{"compound": "BaGaPd", "space_group": "C2/m", "method": "r²SCAN", "average volume of barium atoms by Bader partitioning [Å^3]": 29.6, "average volume of palladium atoms by Bader partitioning [Å^3]": 25.8, "average volume of gallium atoms by Bader partitioning [Å^3]": 27.6}
{"compound": "InMoO4", "space_group": "Cmmm", "method": "r²SCAN+U", "number of electrons in occupied 2p states per O atom": 4.9, "oxygen 2p band centre (filled states only, valence band top at zero) [eV]": -3.38}